First-principles data

reaction Cu(P(CH3)3)Cp(g) + 1/2 CH3CH2OH(g) → Cu(s) + CpH(g) + P(CH3)3(g) + 1/2 CH3CHO(g) by rev-vdW-DF2 (remark: this method missed its lab check, putting depositions too far uphill) => electronic reaction energy 0.08 eV, reaction free energy with each gas at 1 bar (200 °C) -0.67 eV, reaction free energy with each gas at 1 bar (300 °C) -0.80 eV, reaction free energy with each gas at 1 bar (400 °C) -0.93 eV
reaction 3/4 Pt(s) + N2O(g) → 1/4 Pt3O4(s) + N2(g) by optB88-vdW//rev-vdW-DF2 (remark: not checked against measurements) => electronic reaction energy -1.43 eV, reaction free energy with each gas at 1 bar (200 °C) -1.39 eV, reaction free energy with each gas at 1 bar (300 °C) -1.37 eV, reaction free energy with each gas at 1 bar (400 °C) -1.36 eV
the reaction 31 NiCp(NO)(g) + 31 SiHCl3(g) + 105 H2(g) → Ni31Si12(s) + 31 CpH(g) + 19 SiCl2(g) + 55 HCl(g) + 31 NH3(g) + 31 H2O(g) by r2SCAN+rVV10//rev-vdW-DF2 (remark: this method missed its lab check, putting depositions too far uphill) => electronic reaction energy -54.66 eV, reaction free energy with each gas at 1 bar (200 °C) -51.34 eV, reaction free energy with each gas at 1 bar (300 °C) -53.69 eV, reaction free energy with each gas at 1 bar (400 °C) -55.72 eV
reaction 4.362 W(s) + N2O(g) → 0.02128 W17O47(s) + 2 W2N(s) by optB88-vdW//rev-vdW-DF2 (remark: not checked against measurements) => electronic reaction energy -5.22 eV, reaction free energy with each gas at 1 bar (200 °C) -4.37 eV, reaction free energy with each gas at 1 bar (300 °C) -4.19 eV, reaction free energy with each gas at 1 bar (400 °C) -4.01 eV
reaction Co(CH2CHCH2)(CO)3(g) + 2 SiH3N(CH3)2(g) → CoSi2(s) + CH3CHCH2(g) + 2 CH3NCH2(g) + 3 CO(g) + 7/2 H2(g) by RPBE//rev-vdW-DF2 (remark: this method missed its lab check, putting depositions too far uphill) => electronic reaction energy 2.69 eV, reaction free energy with each gas at 1 bar (200 °C) -1.92 eV, reaction free energy with each gas at 1 bar (300 °C) -2.77 eV, reaction free energy with each gas at 1 bar (400 °C) -3.61 eV
reaction of one gaseous NiCl₂ with one gaseous HCOOH to give solid nickel plus one gaseous CO₂ and 2 gaseous HCl by r2SCAN+rVV10//rev-vdW-DF2 (remark: this method missed its lab check, putting depositions too far uphill) => electronic reaction energy -1.00 eV, reaction free energy with each gas at 1 bar (200 °C) -1.58 eV, reaction free energy with each gas at 1 bar (300 °C) -1.66 eV, reaction free energy with each gas at 1 bar (400 °C) -1.75 eV
reaction Ru(chd)(CO)3(g) + 1/3 O3(g) → Ru(s) + C6H6(g) + 3 CO(g) + H2O(g), chd: 1,3-cyclohexadiene by r2SCAN+rVV10//rev-vdW-DF2 (remark: this method missed its lab check, putting depositions too far uphill) => electronic reaction energy -0.19 eV, reaction free energy with each gas at 1 bar (200 °C) -2.92 eV, reaction free energy with each gas at 1 bar (300 °C) -3.44 eV, reaction free energy with each gas at 1 bar (400 °C) -3.96 eV
the reaction Co(iPr-amd)2(g) + 8 O3(g) → Co(s) + 12 CO2(g) + 4 HCN(g) + 15 H2(g), iPr-amd: N,N'-diisopropylacetamidinate by rev-vdW-DF2 (remark: this method missed its lab check, putting depositions too far uphill) => electronic reaction energy -47.33 eV, reaction free energy with each gas at 1 bar (200 °C) -64.19 eV, reaction free energy with each gas at 1 bar (300 °C) -67.09 eV, reaction free energy with each gas at 1 bar (400 °C) -70.01 eV
reaction 1/2 [Cu(Me-amd)]2(g) + 2 [AlH(CH3)2]2(g) → CuAl(s) + Al(Me-amd)(CH3)2(g) + 2 Al(CH3)3(g) + 2 H2(g), Me-amd: N,N'-dimethylacetamidinate by rev-vdW-DF2 (remark: this method missed its lab check, putting depositions too far uphill) => electronic reaction energy -1.14 eV, reaction free energy with each gas at 1 bar (200 °C) -3.02 eV, reaction free energy with each gas at 1 bar (300 °C) -3.38 eV, reaction free energy with each gas at 1 bar (400 °C) -3.75 eV
reaction MoF₆(g) + 7/2 SiH₂I₂(g) → MoSi₂(s) + 3/2 SiF₄(g) + 7 HI(g) by optB88-vdW//rev-vdW-DF2 (remark: this method missed its lab check, putting depositions too far uphill) => electronic reaction energy -2.76 eV, reaction free energy with each gas at 1 bar (200 °C) -5.16 eV, reaction free energy with each gas at 1 bar (300 °C) -5.60 eV, reaction free energy with each gas at 1 bar (400 °C) -6.04 eV
the reaction 3 TiSi(s) + SiH3CH3(g) → 2 TiSi2(s) + TiC(s) + 3 H2(g) by r2SCAN+rVV10//rev-vdW-DF2 (remark: not checked against measurements) => electronic reaction energy 0.28 eV, reaction free energy with each gas at 1 bar (200 °C) -1.02 eV, reaction free energy with each gas at 1 bar (300 °C) -1.22 eV, reaction free energy with each gas at 1 bar (400 °C) -1.43 eV
reaction Ni2Al3(s) + Ni(CH2CHCH2)Cp(g) → 3 NiAl(s) + 11/2 C(s) + 5/2 CH4(g) by optB88-vdW//rev-vdW-DF2 (remark: this method missed its lab check, putting depositions too far uphill) => electronic reaction energy -5.21 eV, reaction free energy with each gas at 1 bar (200 °C) -6.00 eV, reaction free energy with each gas at 1 bar (300 °C) -6.15 eV, reaction free energy with each gas at 1 bar (400 °C) -6.29 eV